We ran optB88-vdW//r2SCAN+rVV10 on the reaction MoO2Cl2 → MoO2Cl* + Cl* at a full inhibitor layer of 1,2-ethanedithiol (bound by ethanedithiol → C2H5S2* + ½ H2; 3.4 per nm²), less one molecule per cell, on pristine TiN(100) (slab cell with a surface area of 1.78 nm²) (remark: not checked against measurements; an unconfirmed saddle; the reference layer relaxed to a lower form) and found that its ETS relative to the separated reactants is -2.13 eV, its activation energy from the adsorbed state is 0.72 eV and its ΔETS, inhibited minus uninhibited surface, each at its best site is 1.35 eV.
We ran r2SCAN+rVV10 on the reaction [C6H5O]* + Hf(NMe2)4 → NMe2* + [C6H5O]Hf(NMe2)3 (Hf(NMe2)4 = tetrakis(dimethylamido)hafnium) at a full inhibitor layer of phenol (bound by phenol → C6H5O* + H*; 1.7 per nm²), less one molecule per cell, on amorphous Si3N4 with 4.3 NH2 and 4.3 NH per nm² (1.16 nm² cell) (remark: not checked against measurements; its edge-sharing tetrahedra may be unusually reactive; one patch of a glass that a learned potential made; the slab has a lower form) and found that its energy of the adsorbed products relative to the separated reactants is -1.36 eV and its reaction energy to the fully separated products, referenced to the separated reactants is -0.16 eV.
When the reaction MoO2(acac)2 → MoO(acac)2* + O* (MoO2(acac)2 = bis(acetylacetonato)dioxomolybdenum) on clean (111) facet of Cu (slab cell with a surface area of 1.48 nm²) is calculated with RPBE//r2SCAN+rVV10 (remark: r2SCAN+rVV10 missed its lab check on barriers; the path was followed in a higher electronic state), the activation energy from the adsorbed state is 2.05 eV and the ETS relative to the separated reactants is 2.88 eV.
When (cyclopentadienyl)tris(dimethylamido)hafnium adsorbed on a full inhibitor layer of 1,2,4-triazole (bound by triazole + OH* → C2H2N3* + H2O; 4.2 per nm²), less one molecule per cell, on a-HfO₂ slab with 6.7 surface OH per nm² (slab cell with a surface area of 1.19 nm²) is calculated with transition-state theory on rev-vdW-DF2//r2SCAN+rVV10 (remark: not checked against measurements; one patch of a glass that a learned potential made; with estimated vibrations), the molecular desorption activation energy from the local Arrhenius slope at 250 °C is 0.76 eV, the log10(k_des/s⁻¹) for molecular desorption at 150 °C is 10.1, the log10(k_des/s⁻¹) for molecular desorption at 250 °C is 11.8 and the log10(k_des/s⁻¹) for molecular desorption at 350 °C is 13.0.
When the reaction Si(nPr)(OMe)3 → Si(nPr)(OMe)2* + OMe* (Si(nPr)(OMe)3 = trimethoxy(propyl)silane) on OH-terminated wz-CoO(0001), 5.7 bridge-bonded OH per nm², a model for cobalt's native oxide (slab cell with a surface area of 1.40 nm²) is calculated with r2SCAN+rVV10, the Si–O separation at the saddle point for the bond that forms is 1.66 angstrom, the O–Co separation at the saddle point for the bond that forms is 2.25 angstrom, the dTS(Si–O) of the bond cleaved in the reaction is 2.28 angstrom and the lower limit of the transition-state imaginary frequency is 125 1/cm.
We ran transition-state theory on rev-vdW-DF2//r2SCAN+rVV10 on tetrakis(dimethylamido)molybdenum adsorbed on a full inhibitor layer of aniline (bound by aniline → C6H6N* + ½ H2; 2.7 per nm²) on clean (110) facet of W (lateral cell area 1.48 nm², under 10 Pa of gas) (remark: not checked against measurements; with estimated vibrations) and found that its log10 of the equilibrium fractional coverage by the intact molecule at 250 °C, ignoring reactions is -8.8.
We ran transition-state theory on ωB97M-V//r2SCAN+rVV10 on the reaction F* + Hf(MeCp)2Me(OMe) → Me* + Hf(MeCp)2F(OMe) (Hf(MeCp)2Me(OMe) = methoxo(methyl)bis(methylcyclopentadienyl)hafnium) on non-crystalline Al₂O₃ with an areal fluorine density of 7.2 atoms nm⁻² (lateral cell area 2.22 nm², under 10 Pa of gas) (remark: r2SCAN+rVV10 missed its lab check on sticking probabilities; a lower path may exist; an unconfirmed saddle; one patch of a glass that a learned potential made; other bonds change too; the slab has a lower form; with estimated vibrations) and found that its log10 of the site-normalized net reaction rate in s⁻¹ at 150 °C, with competing channels neglected is -7.8, its log10 of the site-normalized net reaction rate in s⁻¹ at 250 °C, with competing channels neglected is -4.0, its log10 of the site-normalized net reaction rate in s⁻¹ at 350 °C, with competing channels neglected is -1.4 and its log10 of the site-normalized net reaction rate in s⁻¹ at 450 °C, with competing channels neglected is -0.6.
We ran transition-state theory on r2SCAN+rVV10 on tetrakis(dimethylamido)hafnium adsorbed on Ru(0001), with a full layer of H in fcc hollows (1.01 nm² cell) (remark: not checked against measurements; another reaction may be faster) and found that its molecular desorption activation energy from the local Arrhenius slope at 250 °C is 1.07 eV, its log10 of the desorption prefactor of the molecularly adsorbed species in s⁻¹ at 250 °C is 20.2, its log10(k_des/s⁻¹) for molecular desorption at 150 °C is 7.4, its log10(k_des/s⁻¹) for molecular desorption at 250 °C is 9.9, its log10(k_des/s⁻¹) for molecular desorption at 350 °C is 11.5 and its log10(k_des/s⁻¹) for molecular desorption at 450 °C is 12.7.
We ran ωB97M-V//r2SCAN+rVV10 on the reaction Ru(tmm)(CO)3 → Ru(tmm)(CO)2* + CO (Ru(tmm)(CO)3 = tricarbonyl(trimethylenemethane)ruthenium) at a full inhibitor layer of phenol (bound by phenol + OH* → C6H5O* + H2O; 4.1 per nm²), less one molecule per cell, on a-SiO₂ slab with 4.1 surface OH per nm² (slab cell with a surface area of 1.45 nm²) (remark: not checked against measurements; a product has no bond to the surface, and might desorb; one patch of a glass that a learned potential made; the slab has a lower form) and found that its energy of the adsorbed products relative to the separated reactants is 1.10 eV and its reaction energy to the fully separated products, referenced to the separated reactants is 1.43 eV.
We ran r2SCAN+rVV10 on the reaction Mo(NtBu)2(NMe2)* + H2 → MoH(NtBu)2* + HNMe2 on hydroxylated monoclinic ZrO2(-111), with 4.5 bridging OH per nm², carrying the product of O-H* + Mo(NtBu)2(NMe2)2 → O-Mo(NtBu)2(NMe2)* + HNMe2 (1.33 nm² cell) and found that its d_Mo-H (new bond, product state) is 1.74 angstrom.
When the reaction RuCp2 → Ru(C5H5)* + C5H5* (RuCp2 = bis(cyclopentadienyl)ruthenium) on disordered RuO2 layer on Ru(0001), with 3.8 OH per nm² (a model of ruthenium's native oxide) (1.57 nm² cell) is calculated with RPBE//r2SCAN+rVV10 (remark: not checked against measurements; its electronic state is in doubt; one patch of a glass that a learned potential made), the energy change from isolated reactants to adsorbed products, surface annealed is 2.05 eV.
We ran transition-state theory on rev-vdW-DF2//r2SCAN+rVV10 on the reaction Ta(NtBu)(NMe2)3 → C10H26N4Ta* + H* (by C-H scission; Ta(NtBu)(NMe2)3 = (tert-butylimido)tris(dimethylamido)tantalum) at a full inhibitor layer of butanethiol (bound by BuSH → C4H9S* + ½ H2; 5.9 per nm²), less one molecule per cell, on clean (110) facet of Mo (lateral cell area 1.54 nm², under 10 Pa of gas) (remark: not checked against measurements; from a constrained structure, not a true saddle; its electronic state is in doubt; the final products' energy is unknown; with estimated vibrations) and found that its log10 of the site-normalized net reaction rate in s⁻¹ at 150 °C, with competing channels neglected is -42.8, its log10 of the site-normalized net reaction rate in s⁻¹ at 250 °C, with competing channels neglected is -35.9 and its log10 of the site-normalized net reaction rate in s⁻¹ at 350 °C, with competing channels neglected is -31.1.
We ran transition-state theory on rev-vdW-DF2//r2SCAN+rVV10 on the reaction Hf(NMe2)4 → C8H23HfN4* + H* (by C-H scission; Hf(NMe2)4 = tetrakis(dimethylamido)hafnium) at a full inhibitor layer of aniline (bound by aniline → C6H6N* + ½ H2; 3.4 per nm²) on bare WC(0001), ending in W (0.88 nm² cell, gas at 10 Pa) (remark: not checked against measurements; crowded by its periodic images; from a constrained structure, not a true saddle; the final products' energy is unknown; the layer has a lower form; with estimated vibrations) and found that its log10 of the site-normalized net reaction rate in s⁻¹ at 150 °C, with competing channels neglected is -21.6, its log10 of the site-normalized net reaction rate in s⁻¹ at 250 °C, with competing channels neglected is -18.8 and its log10 of the site-normalized net reaction rate in s⁻¹ at 350 °C, with competing channels neglected is -16.9.
When the reaction Ru(EtCp)2 → C14H17Ru* + H* (by C-H scission; Ru(EtCp)2 = bis(ethylcyclopentadienyl)ruthenium) at a full inhibitor layer of aniline (bound by aniline + OH* → C6H6N* + H2O; 2.7 per nm²), less one molecule per cell, on a-MoO₃ surface (4.1 OH nm⁻²) representing the native oxide of molybdenum (slab cell with a surface area of 1.46 nm²) is calculated with rev-vdW-DF2//r2SCAN+rVV10 (remark: not checked against measurements; from a constrained structure, not a true saddle; its electronic state is in doubt; one patch of a glass that a learned potential made), the ETS relative to the separated reactants is 0.41 eV, the activation energy from the adsorbed state is 1.25 eV and the ΔETS, inhibited minus uninhibited surface, each at its best site is 0.15 eV.
When the reaction Si-H* + Mo(NtBu)2(NMe2)2 → Si-NMe2* + MoH(NtBu)2(NMe2) (Mo(NtBu)2(NMe2)2 = bis(tert-butylimido)bis(dimethylamido)molybdenum) on Si(100)-(2×1) with two H per dimer, one on each dimer atom (slab cell with a surface area of 2.36 nm²) is calculated with r2SCAN+rVV10, the Si–N separation at the saddle point for the bond that forms is 2.58 angstrom, the Mo–H separation at the saddle point for the bond that forms is 2.58 angstrom, the dTS(Si–H) of the bond cleaved in the reaction is 1.50 angstrom and the lower limit of the transition-state imaginary frequency is 92 1/cm.
When the reaction O-H* + HfCl4 → O-HfCl3* + HCl on Si₀.₅Ge₀.₅(100) with OH on each dimer's Si and H on its Ge, on alternate sides of the row (lateral cell area 1.22 nm², under 10 Pa of gas) is calculated with transition-state theory on optB88-vdW//r2SCAN+rVV10 (remark: r2SCAN+rVV10 missed its lab check on sticking probabilities; one random arrangement of the alloy), the Arrhenius parameter Ea for the rate constant from the adsorbed state at 250 °C is 0.56 eV, the log10 of the rate constant from the adsorbed state in s⁻¹ at 250 °C is 7.5, the log10 kr (reverse reaction, kr in s⁻¹) at 250 °C is 9.0 and the base-10 logarithm of the reactive sticking coefficient, 250 °C is 0.0.